Simulation summary

1. unsupported 8-cation-layer ZrO2 (001) slab cleaved from the tetragonal P42/nmc phase, indexed on a 3.6 × 3.6 × 5.2 Å cell, with 2 H2O taken up on each face per 26 Å² cell: one-shot HSE06 on r2SCAN+rVV10 orbitals and geometries (remark: not checked against measurements) parent-crystal ΔE vs. bulk monoclinic (P21/c) 96.6 meV per cation